Simulation summary

* (101) surface of α-cristobalite SiO2 with 4.9 Q³ silanols/nm², loss peak (mostly the symmetric C-H stretch of CH3 bonded to Si) in the infrared difference spectrum (after less before, reacting groups only, field normal to the surface, 20 cm-1 line width) of the step O-SiMe3* + InMe3 → O-InMe2* + SiMe4 (earlier: SiMe3(NMe2) binds at O-H and loses NMe2 as HNMe2), slab model with a cell area of 1.6 nm²: r2SCAN+rVV10 (remark: such values missed their lab check in r2SCAN+rVV10; the product may have lower forms) vibrational frequency in the harmonic approximation 3009 cm-1